DFT results

PBE predicts that tetragonal Sr2TiPbO6 [I4/m] (remark: doubtful: it includes the strain energy of another functional's geometry) has an enthalpy of formation of -2.4 eV atom⁻¹.
optB88-vdW gives orthorhombic Pb3S2Se [Immm] (+1.5% strain along the [100] axis, no transverse cell relaxation) an elastic strain energy of 1.707 meV per atom and a longitudinal stress in uniaxial tension (+) or compression (−) of 1.252 GPa.
SCAN gives tetragonal LuTaO4 [P-4m2] (at 5 GPa) a computed minimum direct energy gap of 3.071 eV.
r2SCAN predicts that trigonal CsAu3Se2 [P-3m1] (under biaxial strain of -2.25% in the (10-10) plane) has an elastic strain energy of 1.412 meV per atom and a mean biaxial stress (tension positive) of -0.331 GPa.
SCAN gives trigonal In3SbPAs [P3m1] a computed VBM–CBM gap of 0.0 eV.
r2SCAN predicts that SrPbTi2O6 [Pmm2] (+1.5% shear strain between [001] and [100]) (remark: without LO-TO splitting) has a highest-frequency Γ mode without LO–TO splitting of 723 cm^-1.
PBEsol gives BAlAsSb [R3m] a V/N of 21 Å³/atom.
GW (G0W0 from PBE) gives InAlAs2 [P3m1] a computed minimum direct energy gap of 0.995 eV.